PBEsol predicts that the (010) Mg2ZnTe3 surface in #9 (13.4-Å-thick slab) has a specific surface energy of 0.34 J/m2.
PBEsol gives the (110) surface of TaCuZn2 in P4mm (5.9 Å film) a specific surface energy of 1.94 J/m2.
HSE03 predicts that the (001) Pt2Au3Ag2 surface in #12 (17.0-Å-thick slab) (remark: doubtful: it includes the strain energy of another functional's geometry) has a specific surface energy of 0.95 J/m2.
PBEsol predicts that the (10-10) Ru5Rh surface in #155 (4.0-Å-thick slab) has a specific surface energy of 3.50 J/m2.
r2SCAN gives the (110) CrNi5 surface in #123 (5.2-Å-thick slab) (remark: doubtful: it includes the strain energy of another functional's geometry) a specific surface energy of 2.32 J/m2.
SevenNet-0 (machine-learned potential) gives the (001) TiGeO4 surface in #14 (7.4-Å-thick slab) a specific surface energy of 1.01 J/m2.
HISS gives the (100) CaScTiPt2 surface in #119 (10.9-Å-thick slab) (remark: doubtful: it includes the strain energy of another functional's geometry) a specific surface energy of 1.37 J/m2.
optPBE-vdW gives the (10-10) LaCoZn surface in #189 (6.1-Å-thick slab) (remark: doubtful: it includes the strain energy of another functional's geometry) a specific surface energy of 1.21 J/m2.
vdW-DF-cx predicts that the (11-20) BaRhPd2Ga4 surface in #166 (4.2-Å-thick slab) (remark: doubtful: it includes the strain energy of another functional's geometry) has a specific surface energy of 1.20 J/m2.
MS-PBEl predicts that the (101) Ti4Fe surface in #87 (11.0-Å-thick slab) (remark: doubtful: it includes the strain energy of another functional's geometry) has a specific surface energy of 2.35 J/m2.
r2SCAN predicts that the (100) Mo3IrPt2 surface in #10 (9.7-Å-thick slab) has a specific surface energy of 2.54 J/m2.
HSE06 predicts that the (100) facet of Bi2Se3 (bismuth selenide) in #11 (21.7-Å-thick slab) has a specific surface energy of 0.08 J/m2.
HSE06 predicts that the (100) LuPb2 surface in #139 (7.7-Å-thick slab) (remark: doubtful: it includes the strain energy of another functional's geometry) has a specific surface energy of 0.78 J/m2.
mBEEF gives the (11-20) Nb3VGa2C2 surface in #156 (7.7-Å-thick slab) (remark: doubtful: it includes the strain energy of another functional's geometry) a specific surface energy of 2.42 J/m2.
r2SCAN gives the (010) surface of Rh6NiAl5 in Cmmm (18.8 Å film) (remark: doubtful: it includes the strain energy of another functional's geometry) a specific surface energy of 2.15 J/m2.
PBEsol gives the (100) Pd8Au2Te surface in #12 (20.6-Å-thick slab) a specific surface energy of 1.79 J/m2.
MACE-MPA-0 (machine-learned potential) gives the (110) Pt4NiAg surface in #123 (7.8-Å-thick slab) a specific surface energy of 1.76 J/m2.
PET-OMat-S (machine-learned potential) gives the (001) Co3PtNi2 surface in #141 (10.5-Å-thick slab) a specific surface energy of 2.51 J/m2.
MACE-MPA-0 (machine-learned potential) predicts that the (10-10) Cu5In surface in #189 (7.9-Å-thick slab) has a specific surface energy of 1.37 J/m2.
r2SCAN+SOC predicts that the (110) surface of CaLa4Zn5 in P4/mmm (5.2 Å film) (remark: doubtful: it includes the strain energy of another functional's geometry) has a specific surface energy of 0.86 J/m2.
HSEsol predicts that the (11-20) SrRhZnIn surface in #160 (6.6-Å-thick slab) (remark: doubtful: it includes the strain energy of another functional's geometry) has a specific surface energy of 0.93 J/m2.
LDA gives the (001) facet of Y2Se3 (yttrium(III) selenide) in #70 (12.1-Å-thick slab) (remark: doubtful: it includes the strain energy of another functional's geometry) a specific surface energy of 0.59 J/m2.
PBEsol predicts that the (010) Ti2Mo3Si4 surface in #14 (13.2-Å-thick slab) has a specific surface energy of 2.40 J/m2.
PET-OMat-S (machine-learned potential) gives the (110) Sc2RuNi surface in #123 (13.5-Å-thick slab) a specific surface energy of 1.60 J/m2.
HSE06 gives the (110) Pt5Al surface in #123 (7.9-Å-thick slab) (remark: doubtful: it includes the strain energy of another functional's geometry) a specific surface energy of 1.84 J/m2.
r2SCAN gives the (11-20) RbMoTeO6 surface in #149 (5.3-Å-thick slab) a specific surface energy of 0.35 J/m2.
PET-OMat-S (machine-learned potential) gives the (100) surface of SrRuFeGe2 in I-4m2 (6.1 Å film) a specific surface energy of 1.23 J/m2.
r2SCAN predicts that the (100) Rh2InSn surface in #139 (4.4-Å-thick slab) has a specific surface energy of 1.15 J/m2.
optB88-vdW gives the (11-20) BaGeAs surface in #187 (4.6-Å-thick slab) (remark: doubtful: it includes the strain energy of another functional's geometry) a specific surface energy of 0.50 J/m2.
HSE06 predicts that the (110) surface of ScZr5Zn4 in P4/mmm (9.2 Å film) (remark: doubtful: it includes the strain energy of another functional's geometry) has a specific surface energy of 1.65 J/m2.
PET-MAD-S 1.6 (machine-learned potential) predicts that the (110) surface of MoPt2Ag in P4/mmm (7.9 Å film) has a specific surface energy of 2.09 J/m2.
optB88-vdW gives the (110) TaW4Ir5 surface in #123 (3.9-Å-thick slab) (remark: doubtful: it includes the strain energy of another functional's geometry) a specific surface energy of 3.41 J/m2.